- methylated amorphous SiO2 (a model of SiOCH), with 2.8 Si-CH3 and 1.4 OH per nm², reaction O-H* + Ru(EtCp)2 → O-Ru(EtCp)* + EtCpH (Ru(EtCp)2 = bis(ethylcyclopentadienyl)ruthenium) at a full inhibitor layer of benzoic acid (bound by PhCOOH + OH* → C7H5O2* + H2O; 0.7 per nm²), 1.45 nm² cell, gas at 10 Pa: transition-state theory on HSE06-D3(BJ)//r²SCAN+rVV10 (remark: not checked against measurements; an unconfirmed saddle; one patch of a glass that a learned potential made; the slab may have a lower form; with estimated vibrations) Arrhenius activation energy of the reaction from the adsorbed state (250 °C) 2.53 eV, log10 of the rate constant of the reaction from the adsorbed state in s⁻¹ (250 °C) -11.1, log10 of the reverse rate constant in s⁻¹ (250 °C) 9.3, log10 of the reaction probability per collision (250 °C) -22.7